Relaxed structures from a DFT study of these cases:
- an O vacancy with added F near the interface of amorphous HfO2 on amorphous Al2O3
- an O vacancy near the interface of amorphous HfO2 on amorphous Al2O3

They can include metastable forms and reference structures, such as a clean host or a free molecule. Learned potentials proposed many of the starting structures, and made any amorphous part.

A periodic cell (Al52FHf40O157, charge +1), relaxed in r2SCAN:
250
Lattice="11 0 0 0 11 0 0 0 23.3476" pbc="T T T"
Al 7.754 5.708 0.032
Al 3.288 7.255 0.071
O 0.753 4.556 0.161
Hf 10.979 6.601 0.262
O 2.292 0.248 0.441
Hf 1.161 9.528 0.354
Hf 4.818 2.268 0.476
O 9.726 3.02 0.491
O 3.708 5.576 0.611
O 7.019 7.219 0.663
Hf 8.197 1.8 0.795
Hf 4.496 10.022 1.039
Hf 7.977 8.928 1.112
O 1.66 7.692 1.232
O 9.932 8.191 1.168
O 4.389 7.89 1.393
O 8.557 10.94 1.449
O 1.014 2.031 1.629
O 7.476 4.966 1.632
Hf 5.355 5.858 1.882
O 6.264 9.811 1.901
O 4.34 1.099 1.99
O 5.053 3.766 1.958
O 10.161 5.645 2.012
Hf 0.067 3.826 2.175
O 0.706 9.994 2.289
O 6.988 1.735 2.532
O 3.256 9.947 2.619
Hf 2.315 0.788 2.735
O 1.643 4.458 3.058
Hf 2.862 7.994 3.124
Hf 10.609 8.431 3.138
O 8.413 9.058 3.188
Hf 8.426 5.273 3.379
O 3.895 6.291 3.358
Hf 7.361 10.918 3.42
O 9.548 3.486 3.541
O 6.579 6.469 3.516
Hf 5.307 2.646 3.673
O 1.111 7.276 3.752
O 3.49 1.849 4.12
O 9.413 6.989 4.165
O 7.086 3.942 4.346
O 8.992 0.587 4.449
O 1.26 0.896 4.431
O 4.533 4.232 4.616
Hf 2.641 5.126 4.637
Hf 7.471 7.938 4.753
O 6.375 9.755 4.785
O 3.231 8.538 4.979
O 10.738 9.196 4.986
O 6.491 1.513 5.086
Hf 8.418 2.514 5.07
Hf 10.781 0.132 5.484
O 1.91 3.492 5.559
Hf 5.735 5.555 5.648
O 7.773 6.017 5.71
O 5.775 7.575 5.897
O 1.363 6.038 6.042
Hf 10.581 7.177 6.04
O 4.197 0.256 6.061
Hf 2.651 1.622 6.097
O 10.08 5.071 6.085
Hf 4.658 9.275 6.056
O 10.302 2.096 6.184
O 8.59 8.579 6.243
O 3.836 5.827 6.497
O 1.437 0.018 6.808
O 8.108 3.176 6.916
O 4.368 2.806 6.955
Hf 0.649 4.119 7.006
Hf 5.669 1.227 7.171
O 0.95 8.21 7.287
O 7.749 0.818 7.443
O 9.919 10.627 7.411
O 6.315 5.027 7.522
Hf 8.459 5.114 7.471
Hf 7.939 9.828 7.575
Hf 2.572 6.948 7.672
O 5.894 10.12 7.699
O 1.629 2.425 7.824
O 9.653 6.9 7.829
O 3.715 8.693 7.856
Hf 9.434 1.783 8.081
Hf 0.675 9.932 8.347
O 10.09 3.795 8.402
O 1.498 5.33 8.399
Hf 4.891 4.041 8.578
O 3.892 0.795 8.656
O 6.023 2.359 8.876
O 4.126 5.901 9.279
O 0.023 0.821 9.357
O 8.413 9.218 9.355
Hf 4.302 9.934 9.427
O 8.409 5.474 9.522
Hf 2.225 1.663 9.611
O 3.218 3.51 9.665
O 2.144 10.341 9.738
Hf 9.466 7.314 9.838
O 2.243 7.309 9.914
O 0.015 8.679 9.893
O 8.87 2.166 9.979
O 5.805 8.451 10.004
Hf 2.198 5.22 10.28
O 5.893 10.943 10.406
O 0.83 3.741 10.544
Hf 9.631 4.03 10.491
O 5.655 3.988 10.723
Hf 5.608 1.894 10.819
Hf 4.547 7.132 10.849
O 10.585 6.022 10.973
Hf 7.274 9.582 11.052
O 3.734 1.493 11.238
O 3.653 8.952 11.235
Hf 10.224 0.818 11.279
Hf 1.537 8.874 11.335
O 8.414 7.847 11.476
O 1.308 1.418 11.592
O 8.29 0.232 11.75
Al 6.584 4.761 11.948
O 8.305 4.424 11.999
O 3.215 5.939 11.983
O 6.17 6.488 11.98
O 10.193 2.68 12.093
O -0.001 10.089 12.09
Al 0.902 3.149 12.227
O 6.505 2.025 12.633
Al 2.762 1.171 12.718
Al 10.762 6.247 12.739
O 1.123 7.428 12.817
Al 7.51 7.306 12.949
O 6.854 9.06 12.985
O 0.673 4.754 13.096
O 2.131 10.428 13.226
Al 8.155 1.292 13.297
O 2.269 2.877 13.372
O 9.09 6.306 13.531
O 4.276 0.564 13.603
Al 2.711 6.582 13.6
O 9.854 0.711 13.666
O 6.61 4.544 13.737
Al 8.399 4.51 13.92
Al 0.349 10.64 13.866
O 3.531 8.152 13.993
Al 5.656 1.471 14.098
O 8.649 2.779 14.264
Al 3.583 9.973 14.255
O 4.364 5.806 14.402
O 7.042 0.426 14.499
Al 1.543 4.069 14.688
O 6.747 7.247 14.71
Al 6.825 9.66 14.656
O 0.88 1.174 14.905
Al 10.238 2.09 14.902
Al 5.353 4.499 14.903
Al 4.889 7.465 14.987
O 1.967 5.82 15.087
O 10.809 9.6 15.195
O 5.255 2.73 15.296
O 10.849 3.787 15.346
O 5.171 9.429 15.295
O 8.204 9.126 15.631
O 8.447 5.175 15.744
O 3.1 10.809 15.772
Al 8.189 7.256 15.871
Al 2.208 1.342 16.047
O 2.427 3.191 16.002
O 9.964 7.063 16.209
O 9.651 1.177 16.301
Al 9.318 10.376 16.334
Al 10.275 5.189 16.402
Al 0.059 8.428 16.494
F 5.958 4.938 16.563
O 4.263 7.189 16.648
Al 2.328 6.254 16.831
Al 4.313 10.263 17.009
Al 5.567 2.28 17.052
O 7.27 2.853 17.226
O 1.633 7.923 17.157
Al 7.728 4.634 17.295
O 0.73 5.528 17.347
O 5.399 0.609 17.369
Al 8.505 1.627 17.519
O 7.287 7.046 17.453
O 10.359 9.687 17.619
O 8.011 10.948 17.587
O 2.574 1.536 17.754
Al 2.62 3.359 17.807
Al 5.536 7.516 17.811
O 9.557 4.425 17.928
O 3.146 5.173 18.036
O 5.446 9.232 18.007
O 4.565 3.231 18.1
O 2.935 10.081 18.225
Al 6.77 10.262 18.61
Al 2.064 8.678 18.699
Al 4.742 4.844 18.766
O 1.135 3.516 18.877
Al 0.179 5.037 19.006
O 7.494 5.022 19.037
O 9.095 2.048 19.097
O 5.292 6.476 19.199
Al 10.678 10.4 19.216
Al 2.702 0.538 19.274
Al 7.904 6.945 19.254
O 7.557 8.841 19.44
O 9.61 6.891 19.528
O 0.853 0.656 19.553
Al 8.799 3.826 19.58
O 0.631 9.004 19.693
O 1.015 6.313 19.977
O 3.024 7.953 19.959
O 6.68 0.401 20.057
Al 0.967 2.338 20.172
O 2.744 2.079 20.255
O 9.418 10.759 20.374
Al 8.226 1.257 20.495
O 10.269 4.194 20.53
O 5.107 4.375 20.488
Al 10.882 7.595 20.457
O 3.747 10.693 20.576
O 7.816 3.028 20.841
Al 2.567 6.405 20.819
O 7.186 6.97 20.982
Al 3.705 3.192 21.127
Al 5.649 6.091 21.076
O 2.726 4.664 21.16
Al 7.186 8.713 21.153
Al 3.931 8.934 21.16
Al 5.302 0.289 21.275
O 5.125 2.157 21.484
O 5.62 9.376 21.5
Al 6.38 3.468 21.648
O 4.266 7.002 21.757
O 0.503 2.425 21.915
Al 9.431 10.558 22.116
O 10.959 8.15 22.175
O 8.415 0.982 22.281
Al 10.388 3.896 22.354
O 6.392 5.085 22.427
O 8.279 9.265 22.437
O 1.88 6.502 22.494
O 9.414 5.53 22.729
O 3.105 9.026 22.819
O 10.919 10.949 22.93
O 3.2 3.065 22.96
Al 2.477 4.733 22.976
O 5.251 0.343 23.079
Al 0.976 1.399 23.303
O 6.692 2.762 23.313

A periodic cell (Al52FHf40O157, net moment 1 μB), relaxed in r2SCAN:
250
Lattice="11 0 0 0 11 0 0 0 23.3476" pbc="T T T"
Al 1.067 1.376 0.007
Al 7.763 5.678 0.05
Al 3.291 7.254 0.036
O 0.772 4.561 0.148
Hf 10.979 6.612 0.203
Hf 4.846 2.289 0.472
O 9.762 3.018 0.519
Hf 1.277 9.466 0.459
O 2.406 0.238 0.596
O 3.727 5.582 0.571
O 7.067 7.215 0.652
Hf 8.243 1.798 0.828
Hf 7.976 8.938 1.119
Hf 4.376 10.043 1.082
O 1.672 7.545 1.203
O 10.027 8.27 1.155
O 4.376 7.929 1.362
O 8.609 10.949 1.489
O 7.496 4.955 1.646
O 1.041 2.025 1.669
O 6.276 9.849 1.84
O 5.081 3.821 1.932
Hf 5.296 5.896 1.922
O 10.171 5.688 2.023
O 4.409 1.251 2.064
Hf 0.078 3.841 2.166
O 0.982 9.776 2.479
O 7.062 1.778 2.582
Hf 2.414 0.828 2.833
O 1.664 4.439 3.044
Hf 2.793 8.174 3.036
O 3.554 10.116 2.954
Hf 10.632 8.283 3.149
O 8.397 9.024 3.18
O 3.84 6.408 3.312
Hf 8.413 5.269 3.38
Hf 7.337 10.907 3.386
O 9.553 3.496 3.541
O 6.571 6.479 3.528
Hf 5.306 2.715 3.663
O 1.149 7.157 3.749
O 3.493 1.946 4.182
O 9.393 6.971 4.208
O 7.08 3.96 4.358
O 8.966 0.556 4.467
O 1.257 0.934 4.463
O 4.508 4.347 4.54
Hf 2.574 5.295 4.575
Hf 7.441 7.952 4.759
O 6.343 9.767 4.763
Hf 8.405 2.499 5.047
O 3.143 8.481 5.018
O 10.745 9.158 4.974
O 6.452 1.548 5.106
Hf 10.772 0.108 5.474
O 1.91 3.598 5.566
Hf 5.696 5.59 5.659
O 7.734 6.053 5.751
O 5.732 7.609 5.891
Hf 4.583 9.306 5.989
O 4.141 0.291 6.075
Hf 2.616 1.701 6.105
O 10.057 5.107 6.109
O 1.325 6.101 6.082
Hf 10.536 7.218 6.086
O 10.277 2.082 6.164
O 8.567 8.612 6.244
O 3.808 5.846 6.518
O 1.411 0.053 6.827
O 4.348 2.847 6.945
O 8.104 3.189 6.898
Hf 0.648 4.184 7.006
Hf 5.646 1.25 7.141
O 0.909 8.245 7.325
O 9.897 10.639 7.409
O 7.726 0.836 7.451
O 6.292 5.041 7.537
Hf 8.429 5.123 7.477
Hf 7.901 9.849 7.581
Hf 2.557 6.991 7.663
O 5.86 10.147 7.679
O 1.606 2.475 7.831
O 3.689 8.733 7.843
O 9.602 6.931 7.855
Hf 9.42 1.804 8.058
O 10.078 3.81 8.399
O 1.477 5.382 8.422
Hf 0.655 9.97 8.357
Hf 4.864 4.064 8.568
O 3.87 0.833 8.671
O 5.999 2.383 8.861
O 4.108 5.925 9.288
O 0.013 0.849 9.358
O 8.398 9.244 9.363
Hf 4.29 9.962 9.404
O 8.399 5.483 9.537
Hf 2.209 1.693 9.612
O 3.201 3.538 9.678
O 2.133 10.363 9.75
O 2.247 7.345 9.942
Hf 9.459 7.337 9.853
O 0.002 8.7 9.913
O 8.859 2.178 9.975
O 5.795 8.47 9.994
Hf 2.185 5.248 10.289
O 5.888 10.965 10.396
O 0.821 3.755 10.545
Hf 9.624 4.039 10.479
O 5.649 4.006 10.723
Hf 5.596 1.916 10.803
Hf 4.531 7.162 10.848
O 10.586 6.039 10.975
Hf 7.255 9.598 11.051
O 3.726 1.52 11.244
O 3.658 8.988 11.24
Hf 10.212 0.832 11.273
Hf 1.539 8.9 11.337
O 8.403 7.868 11.486
O 1.297 1.43 11.594
O 8.284 0.241 11.753
Al 6.584 4.785 11.936
O 8.305 4.437 11.998
O 3.216 5.954 11.992
O 6.163 6.509 11.978
O 10.182 2.688 12.093
O 10.99 10.106 12.095
Al 0.891 3.161 12.225
O 6.499 2.033 12.624
Al 2.755 1.183 12.715
Al 10.763 6.261 12.74
O 1.123 7.444 12.828
Al 7.5 7.321 12.953
O 6.839 9.074 12.991
O 0.669 4.766 13.094
O 2.127 10.436 13.219
Al 8.148 1.305 13.293
O 2.259 2.885 13.37
O 9.089 6.318 13.533
O 4.267 0.577 13.607
Al 2.711 6.596 13.603
O 9.845 0.719 13.672
O 6.614 4.565 13.728
Al 8.401 4.519 13.908
Al 0.343 10.649 13.863
O 3.534 8.163 13.997
Al 5.651 1.484 14.089
Al 3.577 9.982 14.25
O 8.643 2.789 14.264
O 4.369 5.824 14.412
O 7.037 0.441 14.496
Al 1.546 4.066 14.684
O 6.751 7.252 14.713
Al 6.829 9.677 14.66
O 0.877 1.173 14.907
Al 10.232 2.091 14.903
Al 5.365 4.52 14.899
Al 4.895 7.48 14.993
O 1.974 5.817 15.081
O 10.812 9.602 15.193
O 5.26 2.755 15.278
O 10.852 3.782 15.334
O 5.177 9.436 15.301
O 8.212 9.13 15.623
O 8.454 5.174 15.743
O 3.092 10.795 15.768
Al 8.198 7.255 15.868
Al 2.213 1.333 16.044
O 2.43 3.185 15.998
O 9.974 7.06 16.201
O 9.643 1.174 16.3
Al 9.328 10.373 16.335
Al 10.279 5.178 16.393
Al 0.067 8.428 16.488
F 5.977 4.938 16.564
O 4.285 7.212 16.656
Al 2.325 6.241 16.826
Al 5.569 2.289 17.029
Al 4.341 10.258 16.996
O 1.642 7.912 17.136
O 7.277 2.838 17.221
O 5.387 0.627 17.305
Al 7.751 4.606 17.292
O 0.737 5.505 17.329
Al 8.503 1.608 17.53
O 7.308 7.052 17.455
O 10.375 9.688 17.619
O 8.018 10.928 17.592
O 2.586 1.528 17.747
Al 2.634 3.35 17.802
Al 5.561 7.524 17.817
O 9.574 4.375 17.908
O 3.162 5.174 18.021
O 5.493 9.245 18.023
O 4.573 3.231 18.087
O 2.959 10.071 18.207
Al 2.095 8.664 18.675
Al 6.839 10.216 18.663
Al 4.758 4.842 18.757
O 1.157 3.5 18.874
Al 0.191 5.018 18.991
O 7.527 4.997 19.032
O 9.115 2.013 19.102
O 5.333 6.463 19.188
Al 7.935 6.911 19.25
Al 10.718 10.387 19.226
Al 2.733 0.529 19.265
O 9.654 6.799 19.452
O 7.641 8.813 19.461
O 0.889 0.645 19.558
Al 8.831 3.793 19.581
O 0.659 8.971 19.667
O 1.06 6.293 19.92
O 3.076 7.93 19.906
O 6.735 0.379 20.083
O 2.778 2.071 20.246
Al 0.999 2.333 20.191
Al 10.898 7.546 20.396
O 9.485 10.739 20.41
Al 8.286 1.226 20.533
O 10.312 4.148 20.527
O 5.143 4.363 20.47
O 3.787 10.684 20.544
Al 2.602 6.393 20.777
O 7.863 3.003 20.854
O 7.225 6.951 20.976
Al 3.745 3.182 21.114
O 2.761 4.651 21.128
Al 5.684 6.072 21.074
Al 3.967 8.916 21.124
Al 7.237 8.696 21.178
Al 5.323 0.271 21.29
O 5.166 2.148 21.464
O 5.659 9.364 21.462
Al 6.421 3.447 21.643
O 4.299 6.99 21.727
O 0.554 2.395 21.947
O 10.865 8.052 22.095
Al 9.538 10.534 22.163
O 8.521 0.975 22.314
Al 10.415 3.866 22.367
O 6.419 5.059 22.416
O 1.894 6.495 22.429
O 8.312 9.287 22.453
O 9.411 5.467 22.729
O 3.082 9.003 22.721
O 3.218 3.061 22.942
Al 2.49 4.736 22.946
O 0.038 10.92 22.99
O 5.175 0.342 23.085
O 6.732 2.728 23.308

A periodic cell (Al52FHf40O157, charge +1), relaxed in r2SCAN:
250
Lattice="11 0 0 0 11 0 0 0 23.3476" pbc="T T T"
O 6.667 2.827 0.007
O 0.748 4.567 0.149
Al 7.798 5.739 0.065
Al 3.312 7.262 0.059
Hf 0.011 6.616 0.27
Hf 1.168 9.545 0.349
O 2.296 0.269 0.433
Hf 4.797 2.279 0.484
O 9.709 3.049 0.465
O 3.729 5.575 0.594
O 7.071 7.259 0.657
Hf 8.182 1.832 0.797
Hf 4.514 10.026 1.041
Hf 8.013 8.961 1.113
O 1.682 7.705 1.227
O 9.963 8.219 1.17
O 4.409 7.888 1.391
O 8.568 10.978 1.461
O 1.008 2.044 1.624
O 7.472 4.987 1.645
Hf 5.352 5.859 1.892
O 6.282 9.824 1.9
O 4.34 1.106 2.002
O 5.038 3.778 1.975
O 10.159 5.662 2.008
Hf 0.061 3.838 2.16
O 0.724 10.008 2.294
O 6.988 1.753 2.544
O 3.267 9.952 2.611
Hf 2.308 0.788 2.73
O 1.633 4.468 3.054
Hf 2.871 7.999 3.115
Hf 10.623 8.443 3.145
O 8.428 9.074 3.192
Hf 8.428 5.285 3.394
O 3.896 6.29 3.355
Hf 7.365 10.933 3.422
O 9.545 3.494 3.532
O 6.578 6.481 3.524
Hf 5.3 2.649 3.68
O 1.122 7.28 3.743
O 3.484 1.851 4.124
O 9.421 6.999 4.167
O 1.258 0.898 4.431
O 7.086 3.953 4.355
O 8.994 0.596 4.457
O 4.529 4.237 4.625
Hf 2.635 5.131 4.635
Hf 7.475 7.95 4.752
O 6.378 9.763 4.784
O 3.237 8.543 4.971
O 10.747 9.2 4.994
O 6.492 1.52 5.092
Hf 8.42 2.523 5.071
Hf 10.783 0.137 5.489
O 1.91 3.495 5.557
Hf 5.737 5.564 5.643
O 7.779 6.024 5.708
O 5.785 7.584 5.904
O 1.357 6.04 6.04
Hf 10.574 7.178 6.046
O 4.196 0.257 6.065
Hf 2.651 1.623 6.096
O 10.075 5.068 6.085
Hf 4.658 9.277 6.056
O 10.306 2.102 6.188
O 8.597 8.582 6.245
O 3.835 5.839 6.493
O 1.439 0.018 6.811
O 8.11 3.174 6.92
O 4.367 2.803 6.955
Hf 0.646 4.114 7.004
Hf 5.672 1.225 7.168
O 0.947 8.209 7.289
O 7.75 0.814 7.444
O 9.921 10.628 7.418
O 6.315 5.03 7.516
Hf 8.457 5.112 7.473
Hf 7.94 9.826 7.58
Hf 2.568 6.947 7.671
O 5.895 10.118 7.701
O 1.631 2.424 7.825
O 9.65 6.896 7.833
O 3.711 8.693 7.854
Hf 9.434 1.781 8.083
O 10.094 3.791 8.407
O 1.496 5.327 8.396
Hf 0.679 9.93 8.35
Hf 4.894 4.04 8.573
O 3.901 0.793 8.67
O 6.03 2.36 8.868
O 4.129 5.898 9.282
O 0.031 0.82 9.359
O 8.412 9.21 9.358
Hf 4.304 9.924 9.429
O 8.412 5.465 9.526
Hf 2.229 1.659 9.613
O 3.22 3.508 9.655
O 2.147 10.334 9.743
Hf 9.468 7.306 9.844
O 2.24 7.304 9.911
O 0.014 8.675 9.895
O 8.869 2.157 9.98
O 5.803 8.441 10.007
Hf 2.204 5.213 10.275
O 5.896 10.934 10.409
Hf 9.638 4.018 10.493
O 0.838 3.738 10.56
O 5.656 3.982 10.716
Hf 5.607 1.886 10.804
Hf 4.548 7.122 10.858
O 10.585 6.014 10.982
Hf 7.275 9.571 11.057
O 3.732 1.507 11.241
O 3.653 8.941 11.238
Hf 10.236 0.799 11.279
Hf 1.539 8.858 11.338
O 8.411 7.838 11.476
O 1.311 1.407 11.599
O 8.308 0.208 11.756
Al 6.587 4.75 11.939
O 8.309 4.417 11.999
O 3.201 5.932 11.982
O 6.172 6.475 11.987
O 10.195 2.66 12.09
O 0.005 10.072 12.097
Al 0.903 3.14 12.242
O 6.524 2 12.61
Al 2.763 1.157 12.719
Al 10.759 6.235 12.75
O 1.122 7.413 12.829
Al 7.512 7.294 12.952
O 6.848 9.041 12.99
O 0.648 4.734 13.131
O 2.132 10.41 13.231
Al 8.173 1.275 13.298
O 2.274 2.87 13.383
O 9.083 6.304 13.53
O 4.293 0.511 13.555
Al 2.706 6.563 13.614
O 9.867 0.688 13.682
O 6.596 4.498 13.723
Al 8.393 4.493 13.908
Al 0.362 10.62 13.877
O 3.54 8.136 13.994
Al 5.659 1.431 14.051
Al 3.591 9.954 14.245
O 8.675 2.766 14.256
O 4.35 5.784 14.377
O 7.046 0.406 14.491
Al 1.537 4.058 14.721
O 6.744 7.225 14.721
Al 6.834 9.638 14.661
O 0.905 1.165 14.903
Al 10.257 2.071 14.914
Al 5.302 4.44 14.851
Al 4.894 7.432 14.984
O 1.968 5.806 15.115
O 5.189 2.665 15.247
O 10.842 9.574 15.215
O 5.18 9.41 15.312
O 10.849 3.766 15.402
O 8.229 9.091 15.607
O 8.443 5.174 15.713
O 3.136 10.819 15.761
Al 8.193 7.225 15.871
O 2.445 3.188 16.02
Al 2.231 1.347 16.052
O 9.969 7.042 16.231
O 9.714 1.13 16.312
Al 9.344 10.335 16.327
Al 10.273 5.189 16.438
F 5.951 4.907 16.465
Al 0.084 8.393 16.513
O 4.265 7.173 16.639
Al 2.378 6.193 16.877
Al 5.574 2.198 16.988
O 7.288 2.724 16.95
Al 4.314 10.2 16.995
Al 7.687 4.483 17.171
O 1.647 7.875 17.187
O 5.437 0.529 17.409
O 0.739 5.489 17.39
Al 8.501 1.577 17.457
O 7.307 7.095 17.51
O 8.004 10.914 17.531
O 10.359 9.646 17.64
O 2.631 1.53 17.754
Al 2.711 3.361 17.835
Al 5.502 7.478 17.837
O 9.438 4.513 17.954
O 3.282 5.113 18.03
O 5.433 9.193 18.043
O 4.652 3.141 18.102
O 2.934 10.064 18.206
Al 6.674 10.389 18.55
Al 2.073 8.667 18.707
O 7.091 4.597 18.826
Al 5.094 4.722 18.763
O 1.162 3.497 18.895
O 8.965 2.086 19.045
Al 0.198 4.997 19.047
O 5.277 6.455 19.218
Al 7.995 7.363 19.183
Al 10.692 10.406 19.22
Al 2.735 0.525 19.259
O 0.884 0.653 19.526
Al 8.675 3.839 19.537
O 9.624 7.024 19.515
O 7.59 9.077 19.472
O 0.661 9.027 19.718
O 6.641 0.482 20.046
O 1.013 6.307 19.994
O 3.034 7.951 19.966
Al 1.02 2.311 20.172
O 2.786 2.063 20.26
O 9.456 10.858 20.379
Al 8.198 1.299 20.498
O 10.185 4.246 20.481
Al 10.924 7.617 20.482
O 5.116 4.38 20.562
O 3.765 10.687 20.562
Al 2.6 6.385 20.797
O 7.201 7.065 20.828
O 7.856 3.072 20.926
Al 5.684 6.139 21.038
Al 3.722 3.21 21.127
O 2.711 4.652 21.164
Al 7.187 8.793 21.172
Al 3.945 8.935 21.166
Al 5.296 0.325 21.289
O 5.132 2.178 21.527
O 5.623 9.412 21.54
Al 6.389 3.515 21.688
O 4.301 7.027 21.759
O 0.487 2.451 21.885
Al 9.437 10.617 22.115
O 0.002 8.174 22.194
O 8.358 0.99 22.292
Al 10.357 3.926 22.312
O 6.486 5.171 22.384
O 8.319 9.293 22.431
O 1.908 6.51 22.485
O 9.439 5.574 22.721
O 3.118 9.04 22.823
O 10.926 10.983 22.932
O 3.17 3.058 22.969
Al 2.475 4.738 22.972
O 5.255 0.365 23.096
Al 0.991 1.434 23.289
